Task: estimate the rVV10 result for AlSe (C2/m, no. 12).
Answer: volume 26.5 Å³/atom

Task: estimate the r²SCAN result for the (11-20) surface of HfLiGa (P-6m2) (11.0 Å film) (remark: doubtful: it includes the strain energy of another functional's geometry).
Answer: surface energy 1.50 J/m2

Q: What does GGA-PBE give for the (10$\bar{1}$0) FeBC surface (P6$_{3}$mc, no. 186) (4.7 Å slab)?
A: The DOS near E$_{F}$ (about ±0.2 eV) is 0.507 states/eV per atom, the spin polarisation near the Fermi level is -32.55 % and the largest local magnetic moment (spin contribution) is 2.514 μ_B.

Task: estimate the PET-OMat-S (machine-learned potential) result for In3Ga2P2As3 (R3m).
Answer: E$_{form}$ -0.24 eV/atom